Computed values

r2SCAN+rVV10 predicts that Co3Si (space group P63/mmc) has a mean density of states in a window of roughly ±0.4 eV centred on EF of 1.044 states/eV per atom.
GGA-PBEsol predicts that TaFeCoGa (space group F-43m) has a mean density of states in a window of roughly ±0.4 eV centred on EF of 0.602 states/eV per atom, a DOS spin polarization near EF of 50.27 %, a largest local magnetic moment (spin contribution) of 0.578 μ_B, a magnetocrystalline anisotropy energy (positive for an easy axis) of 0.000 meV/atom, a uniaxial magnetocrystalline anisotropy constant Ku (positive for easy axis) of 0.000 MJ/m³ and a μ_orb of the most magnetic element of 0.000 μ_B.
N12 predicts that a neutral interstitial Li atom (Li_i) in orthorhombic ordered InP0.875As0.125 (space group Pmmm, orthorhombic) (32-atom cell) has a mean density of states in a window of roughly ±0.4 eV centred on EF of 0.436 states/eV per atom.
r2SCAN meta-GGA gives a neutral Pt monovacancy (VPt) in rhombohedral Mg2PtGaO6 (space group R3, rhombohedral) (40-atom cell) a mean density of states in a window of roughly ±0.4 eV centred on EF of 0.440 states/eV per atom.
r2SCAN meta-GGA gives a neutral Mg interstitial in BaMg11Zn (space group C2/m) (52-atom cell) a mean density of states in a window of roughly ±0.4 eV centred on EF of 0.401 states/eV per atom.
GGA-PBEsol gives a neutral Ga-on-Ag antisite (GaAg) in rhombohedral LaAu4AgGa2 (space group R-3m, rhombohedral) (32-atom cell) a mean density of states in a window of roughly ±0.4 eV centred on EF of 0.368 states/eV per atom.
r2SCAN+rVV10 predicts that Cr substituting for Fe (12-fold site) in Fe2Ge (space group P-62m) (1 in 18) (remark: doubtful: the cells may differ in a second way, such as a distortion that only some of them made, so their differences needn't come from the stated change) has a mean density of states in a window of roughly ±0.4 eV centred on EF of 0.552 states/eV per atom, a DOS spin polarization near EF of -55.40 %, a net spin magnetic moment per cell of 41.72 μ_B and a largest local magnetic moment (spin contribution) of 2.721 μ_B.
HISS gives orthorhombic Cu5Au3In (space group Imm2, orthorhombic) a mean density of states in a window of roughly ±0.4 eV centred on EF of 0.239 states/eV per atom and a mixing energy relative to Cu8In and Au8In in the I4/mmm structure of -53.30 meV/atom.
DFT-LDA gives cubic VRu2Ga (space group Fm-3m, cubic) a mean density of states in a window of roughly ±0.4 eV centred on EF of 0.362 states/eV per atom.
BEEF-vdW gives a neutral interstitial C atom (C_i) in hexagonal LaRh3Ga2 (space group P6/mmm, hexagonal) (36-atom cell) a mean density of states in a window of roughly ±0.4 eV centred on EF of 0.465 states/eV per atom.
rev-vdW-DF2 gives monoclinic TiNiSi4 (space group C2/m, monoclinic) a mean density of states in a window of roughly ±0.4 eV centred on EF of 0.356 states/eV per atom.
rev-vdW-DF2 gives Au substituting for Si in 1T-SiTe2 (space group P-3m1) (25% Au) a mean density of states in a window of roughly ±0.4 eV centred on EF of 0.532 states/eV per atom.
OFR2 predicts that tetragonal CaMg2Cu2 (space group I4/mmm, tetragonal) has a mean density of states in a window of roughly ±0.4 eV centred on EF of 0.464 states/eV per atom.
DFT-LDA predicts that Al substituting for Si in NiSi (space group Pmmn) (25% Al) has a mean density of states in a window of roughly ±0.4 eV centred on EF of 0.204 states/eV per atom.
r2SCAN meta-GGA gives tetragonal Zr2TiNb2N5 (space group I4mm, tetragonal) a mean density of states in a window of roughly ±0.4 eV centred on EF of 0.402 states/eV per atom.
AM05 predicts that a neutral Mn-on-Rh antisite (MnRh) (next to 6 Ga and 2 Mn) in trigonal MnRh3Ga2 (space group P-3m1, trigonal) (36-atom cell) has a mean density of states in a window of roughly ±0.4 eV centred on EF of 0.420 states/eV per atom, a DOS spin polarization near EF of 10.62 %, a net spin magnetic moment per cell of 29.22 μ_B and a largest local magnetic moment (spin contribution) of 3.680 μ_B.
PBEsol+SOC predicts that hexagonal Sc3Zn4Si2 (space group P-62m, hexagonal) has a mean density of states in a window of roughly ±0.4 eV centred on EF of 0.363 states/eV per atom.
rMS-RPBEl gives a neutral Y monovacancy (VY) (next to 5 As and 1 Sb) in orthorhombic ordered YAs0.75Sb0.25 (space group Cmmm, orthorhombic) (32-atom cell) a mean density of states in a window of roughly ±0.4 eV centred on EF of 0.298 states/eV per atom.
MVS gives monoclinic Cr8BC3 (space group C2, monoclinic) a mean density of states in a window of roughly ±0.4 eV centred on EF of 0.767 states/eV per atom.
DFT-LDA gives Mg4Ag3In (space group P4/mmm) a mean density of states in a window of roughly ±0.4 eV centred on EF of 0.287 states/eV per atom.
r2SCAN meta-GGA gives a Ge atom occupying a Ga lattice site (GeGa) in cubic Ba2GaSn6 (space group Fm-3m, cubic) (1 in 4) a mean density of states in a window of roughly ±0.4 eV centred on EF of 0.473 states/eV per atom.
GGA-PBEsol gives Sc substituting for Y (next to 1 As, 2 P and 3 Te) in Y8AsP3Te4 (space group R-3m) (1 in 16) a mean density of states in a window of roughly ±0.4 eV centred on EF of 0.355 states/eV per atom.
HSEsol gives a Sc atom occupying an Y lattice site (ScY) (12-fold site) in monoclinic Y4CuIn (space group P2_1/m, monoclinic) (1 in 16) a mean density of states in a window of roughly ±0.4 eV centred on EF of 0.621 states/eV per atom.
GGA-PBEsol predicts that orthorhombic TiMoAuAl (space group Pmmm, orthorhombic) has a mean density of states in a window of roughly ±0.4 eV centred on EF of 0.647 states/eV per atom.